Computed values

Mo4S2Te3Se3 [Pm] by rVV10 → bulk elastic modulus 48 GPa